Simulation summary

Ti6HfCN6 (R3m), O substituting for N (site 6 of 6), 16.7% O; PBEsol; density of states within about 0.4 eV of the Fermi energy: 0.416 states/eV per atom
BaAgGa3 (I4mm); r²SCAN+D3(BJ)-ATM; heat of formation: -0.4 eV/atom
KSnF3 (R-3), O substituting for F, 8.33% O; HSE06; calculated width of the largest electronic gap close to EF: 2.323 eV; calculated ε(lowest unoccupied) − ε(highest occupied): 1.769 eV; M_tot per cell: 1 μB; largest local spin magnetic moment μ_spin: 0.189 μB
OII-HfO2, Li substituting for Hf, 1 in 8; HSE06; calculated width of the largest electronic gap close to EF: 3.859 eV; calculated ε(lowest unoccupied) − ε(highest occupied): 0.000 eV; M_tot per cell: 3 μB; largest local spin magnetic moment μ_spin: 0.735 μB; vs observed: undoped HfO2 (phase not stated): band gap 5.78 eV
Ge13C (I-4m2), neutral Ge vacancy (site 2 of 7), 28-atom cell, C-rich; PBEsol; defect formation energy: 2.3 eV
Mn3Co2 (C2/m); PBEsol; cell length a: 7.608 Å; cell parameter along the b axis: 3.454 Å; cell length c: 5.394 Å; density: 9.299 g/cm3; average distance from each atom to its closest neighbor: 2.406 Å; β (conventional cell): 134.6 deg
La2RhPtP2 (P-6m2), (11-20) surface, 6.2 Å film; HSE06; calculated Eg: 0.0 eV
Y2CuGa, film with its surfaces parallel to the (110) planes, about 7 Å thick, with In for the outermost Ga; SOGGA (remark: doubtful); density of states within about 0.2 eV of the Fermi energy: 0.668 states/eV per atom
Mg3Rh2PdIn3 (P-62m), Ag substituting for Rh, 1 in 6; PET-OMat-S (machine-learned potential); substitution energy E_sub: 0.7 eV
CsTlTe (P3m1), (11-20) surface, 14.9 Å film; r²SCAN+SOC; electron affinity (EA): 1.9 eV
FrRuF6 (R-3m), neutral F vacancy, 24-atom cell; r²SCAN; M_tot per cell: 8 μB; largest local spin magnetic moment μ_spin: 1.833 μB
Heusler FeCo2Ge, Mg substituting for Co, 12.5% Mg; PBEsol; cell length a: 5.714 Å; average nearest-neighbor distance at the 8-coordinate dopant site: 2.547 Å; volumetric strain based on volume per atom: 3.456 %